We ran HSE06 on Ge13Si4 in Fd-3m, no. 227 and found that its net magnetic moment μ is 0.00 μB/atom.
We ran r²SCAN on Zr4BN3 in Pm-3m and found that its theoretical density is 6.87 g/cm³, its signed distance to the hull of all other phases (positive above) is 21 meV/atom, its cohesive energy is 7.08 eV/atom and its N(EF) is 0.30 per eV per atom.
When Mg2InN in P63/mmc is calculated with r²SCAN, the theoretical density is 4.10 g/cm³, the cohesive energy is 3.16 eV/atom and the N(EF) is 0.238 per eV per atom.
We ran GGA-PBEsol on Hf2CPo in P63/mmc and found that its net magnetic moment μ is 0.00 μB/atom.
We ran optB86b-vdW on PtHg2 in P-3m1, no. 164 and found that its theoretical density is 17.32 g/cm³, its signed distance to the hull of all other phases (positive above) is 200 meV/atom and its N(EF) is 0.35 per eV per atom. In experiments on PtHg2 (PtHg2 type, tetragonal, P4/mmm), the density is 15.6 g/cm³ (calculated from lattice parameters).
When LiCu2Al in P6_3/mmc, no. 194 is calculated with r²SCAN, the formation energy from the elements is -0.10 eV/atom.
When the (321) face of Mg4B6O12Te in I-43m, no. 217 is calculated with r²SCAN (remark: may be polar), the γ_surf is 1.17 J/m².
We ran r²SCAN on magnesium plumbide in Fm-3m, no. 225 and found that its theoretical density is 5.37 g/cm³, its signed distance to the hull of all other phases (positive above) is -43 meV/atom and its cohesive energy is 2.24 eV/atom. Measurements on Mg2Pb (Fm-3m) find a density of 5.1 g/cm³ (antifluorite).
When TiSnCl6 in R3, no. 146 is calculated with r²SCAN+rVV10, the net magnetic moment μ is 0.00 μB/atom.
We ran Boltzmann transport at a constant relaxation time (r²SCAN's bands fitted to HSE06's, with spin-orbit coupling) on CaSnBi2 in I-42d (temperature: 300, bands: hse06, doping: 20) and found that its p-type Seebeck coefficient S (CRTA, p = 10²⁰ cm⁻³, T = 300 K) is 62 μV/K, its inertial (conductivity) effective mass at 300 K with 10²⁰ holes/cm³ is 0.34 m0, its Nv*K* for holes (p = 10²⁰ cm⁻³, T = 300 K) is 1.5, its maximum p-type power factor at 300 K (τ = 10 fs) is 3.8 μW/(cm K²), its (S²σ)_max for hole doping along the highest-PF axis (CRTA, τ = 10 fs, T = 300 K) is 6.0 μW/(cm K²) and its p-type power factor anisotropy at 300 K (best-axis peak over worst-axis value at the same doping) is 2.2.
We ran r²SCAN on cubic BaSnO3 in Pm-3m and found that its theoretical density is 7.16 g/cm³, its signed distance to the hull of all other phases (positive above) is -36 meV/atom and its cohesive energy is 5.23 eV/atom. In experiments on it, the density is 7.24 g/cm³ (cubic, 298 K).
We ran r²SCAN, at 300 K with vibrations on Ca4Ta2O9 in P-3c1, no. 165 and found that its r2SCAN volume at 300 K including vibrational effects is 13.60 Å³ per atom.
When Ti7B10N2 in P-6m2, no. 187 is calculated with r²SCAN, the theoretical density is 4.72 g/cm³, the signed distance to the hull of all other phases (positive above) is 36 meV/atom, the cohesive energy is 6.73 eV/atom and the N(EF) is 0.18 per eV per atom.
We ran r²SCAN+rVV10 on arsenic triselenide in C2, no. 5 and found that its modulus of elasticity in shear is 12 GPa and its Young's modulus E is 29 GPa. In the lab, As2Se3 (amorphous) shows a shear modulus of 7 GPa and a Young's modulus of 18.5 GPa.
We ran HSE06 on LiBeAs in P4/nmm and found that its calculated energy gap is 1.58 eV.
When CoNi2Ga7 in I4/mmm, no. 139 (spin-orbit: if heavy) is calculated with r²SCAN with the coupling to phonons, the r2SCAN electronic specific heat coefficient γ, including any spin-orbit correction is 19.12 mJ/(mol K²).